{"formula": "monoclinic zirconium dioxide", "sg": "P2_1/c, monoclinic", "case": "H interstitial neighboring a F interstitial (H_i–F_i), charge +1, spin 1/2, about C1 symmetry, nucleus: Zr with 7 O at 2.07 to 2.24 Å, 2.19 Å from the atom with the most spin", "xc": "r2SCAN on HSE06 geometries", "⁹¹Zr nuclear quadrupole coupling constant (NQCC) [MHz]": -33.8, "spin-up minus spin-down electron count in the atom's Voronoi cell [electrons]": -0.016}